Calculated properties

[BEEF-vdW] triclinic GaBr2I (P-1, triclinic), P = 6 GPa (remark: without LO-TO splitting): highest optical phonon frequency at Γ = 310 cm-1